Q: What does PBEsol ΔSCF on r2SCAN geometries give for a nearest-neighbor V_Si–H_i pair in alpha-quartz silica (charge -3, atom: Si with 5 O at 1.63 to 1.84 Å, 1.8 Å from the defect) (remark: such values missed their lab check; an unsure alignment; the frozen core may make Si's shifts 10 to 20% too large)?
A: The change in silicon 2p binding energy from its perfect-crystal value is -2.11 eV.

Q: What does PBEsol on HSE06 geometries give for interstitial Pt in diamond cubic Si [Fd-3m] (charge +1, spin 1/2, about C2h symmetry, nucleus: Si with 4 Si at 2.32 to 2.58 Å and 1 Pt at 2.39 Å, with the most spin, mean of 2 alike) (remark: probably depends on the cell's size)?
A: The Voronoi atomic spin population ρ is 0.062 electrons.

Task: estimate the r2SCAN result for the Al-decorated bcc Mo Σ11(113)[1-10] symmetric tilt GB (solute coverage of 1.01 nm⁻²) (remark: this method missed its lab check).
Answer: energy change on moving the solute from its most stable bulk Mo site to the most stable segregation site (negative if bound) -0.47 eV

Task: estimate the RPBE on rescaled r2SCAN geometries result for a free-standing 0.66 nm thick (100) film of Ta [Im-3m] (4 atomic layers, 300 K, current along [011]) (remark: not checked against measurements).
Answer: ballistic conductance per unit width for a Fermi level shift of -0.2 eV 8.54 G₀/nm, ballistic conductance per unit width for a Fermi level shift of -0.1 eV 7.72 G₀/nm, ballistic conductance per unit width for a Fermi level shift of +0.1 eV 7.82 G₀/nm and ballistic conductance per unit width for a Fermi level shift of +0.2 eV 10.1 G₀/nm

Q: What does transition-state theory on optB88-vdW//r2SCAN+rVV10 give for the reaction Hf(MeCp)2Me(OMe) → C14H19HfO* + H* (by C-H scission; Hf(MeCp)2Me(OMe) = methoxo(methyl)bis(methylcyclopentadienyl)hafnium) at a full inhibitor layer of butylphosphonic acid (bound by BuPO3H2 → PC4H10O3* + ½ H2; 5.7 per nm²), less one molecule per cell, on bare Ru(0001) (1.57 nm² cell, gas at 10 Pa) (remark: not checked against measurements; a higher saddle may lie on the way; a product has no bond to the surface, and might desorb; an unconfirmed saddle; the reference layer relaxed to a lower form; with estimated vibrations)?
A: The log10(r_net / s⁻¹) per site at 150 °C, competing reactions neglected is -27.7, the log10(r_net / s⁻¹) per site at 250 °C, competing reactions neglected is -23.3 and the log10(r_net / s⁻¹) per site at 350 °C, competing reactions neglected is -20.3.

Q: What does r2SCAN+rVV10 give for CF2 adsorbed on the hydroxylated (010) surface of β-Ga2O3 bearing 5.8 terminal OH/nm² and 5.8 bridging OH/nm² (intact molecule, surface coverage 0.73 nm^-2) (remark: not checked against measurements; at best metastable, as a reacted form is lower in r2SCAN+rVV10; a bond of the surface opens)?
A: The adsorption energy (negative if bound) is -1.81 eV.

Q: What does PBE0-D3(BJ) give for gaseous [AlH2Cl]2?
A: The spacing between the two central atoms is 2.817 Å.

Task: estimate the PBEsol on r2SCAN+rVV10 geometries result for the bare Cu(111) slab.
Answer: E_vac − E_F 4.92 eV

Task: estimate the HSE06 on r2SCAN+rVV10 geometries result for B3-type GaN with cation-site occupancies of 8.33% Mg and 8.33% Si (unstressed, disorder represented by a single Ga40Mg4Si4N48 quasirandom cell) (remark: this method missed its lab check).
Answer: computed electronic band gap (counting any defect levels) 3.01 eV

Task: estimate the r2SCAN result for tungsten at the coincidence-lattice interface of copper (111) with the (0001) face of β-phase Si3N4 (one impurity atom per 0.50 nm², near-coincidence match of 9:1 surface cells, in-plane rotation 0°, misfit accommodated by straining Si3N4 -0.3% and -0.3%) (remark: not checked against measurements; an idealized interface, with no sites tried inside the Si3N4; the conductor would break within itself first; the fracture surfaces are metastable).
Answer: ΔE_seg (free surface) for a solute moving from a bulk Cu substitutional site onto the Cu fracture surface, negative if bound 0.04 eV

Task: estimate the scalar-relativistic LDA result for a free pair of neutral silver and tin atoms (lowest-energy electronic solution found, vs. two non-interacting atoms) (remark: not checked against measurements).
Answer: potential energy of interaction with the atoms 0.35 Å apart 8910.8 eV, potential energy of interaction with the atoms 0.4 Å apart 6153.2 eV, potential energy of interaction with the atoms 0.45 Å apart 4450.9 eV, potential energy of interaction with the atoms 0.5 Å apart 3315.6 eV, potential energy of interaction with the atoms 0.6 Å apart 1885.0 eV and potential energy of interaction with the atoms 0.7 Å apart 1080.3 eV

Task: estimate the CCSD(T)//ωB97X-D3(BJ) result for the gas-phase dissociative ionization e⁻ + CH3CHFCH3 → iPr + F⁺ + 2 e⁻ (parent molecule: 2-fluoropropane).
Answer: thermochemical threshold at 0 K 22.22 eV

Task: estimate the r2SCAN result for interstitial O atom in the vicinity of the a-Al2O3/a-InGaZn4O7 interface (distance to interface 2 = 5.4 Å, in a-Al2O3, CN(O) = 1 at q = +2, CN(Al) = 4 at q = -2, E_F - E_VBM(a-InGaZn4O7) = 0, μ referenced to O2 molecules) (remark: one site in one model; the defect moves or rebonds away from this site; not checked against measurements).
Answer: formation energy, charge state 0 0.77 eV

Task: estimate the HSE06 result for wurtzite Al0.75Sc0.25N with P on 2.08% of the anion sites (stress-free, one quasi-random Al36Sc12PN47 cell, single domain) (remark: the same calculation in r2SCAN+rVV10 missed its lab check).
Answer: piezoelectric coefficient d33 14.2 pm/V, piezoelectric coefficient d31 -5.2 pm/V, piezoelectric coefficient d15 -2.3 pm/V and substrate-clamped piezoelectric response d33,f along c 8.95 pm/V

Task: estimate the PBEsol result for an N vacancy in an m-HfO2(010) stack contacted on both sides by TiN(001) electrodes (4.2 angstrom beneath interface no. 1 within the electrode, bonding partners 6 Ti, 9.4×10¹³ per square centimetre) (remark: one site in one model; only its sign was checked against measurements).
Answer: shift in electron barrier height (positive if the EWF increases) 0.00 eV

Q: What does r2SCAN give for an O atom (bonded to 1 Ga and 3 Zn; 2.99 Å from the defect) at interstitial H (charge -1; as a hydroxyl; nearest metals Zn at 2.4 Å, Ga at 2.5 Å, Zn at 2.5 Å, Zn at 2.5 Å and Ga at 3.0 Å) in amorphous Ga-Zn oxide (Ga:Zn = 1:2) (remark: not checked against measurements; a learned potential made the glass; metals trap two of the electrons, and in HSE06 such forms are almost never as stable as charge +1; without the cell's charged background, about 0.2 eV higher per unit of positive charge; with the core hole its sign may differ)?
A: The initial-state O 1s core-level shift (CLS) from the mean O binding energy in the defect-free film is 0.04 eV and the O 1s binding energy shift without final-state effects, relative to the same atom in the absence of the defect is -0.42 eV.